DFT results

DFT (r2SCAN) run on CIPS (CuInP2S6) in Cc, (113) surface (remark: perhaps lowered by a distortion) finished: surface energy σ = 0.29 J m-2